Computed values

Formula; Symmetry; Functional; Remark; CBM effective mass [m₀]
PbZr2GeS6Se2; Cm; HSE06+D3(BJ); -; 0.56
Zn4CdMgO6; P3m1; mBJ; -; 0.49
LuBrI2; P21/m; vdW-DF-cx; doubtful: it relaxed to a cell whose proportions differ from the given one's by over 8%; 0.84
Sn3S5Se; R3; r²SCAN+SOC; -; 0.42